First-principles data

r2SCAN predicts that RhPd₂Al₃ (P-3m1) has a computed bandgap energy of 0.00 eV.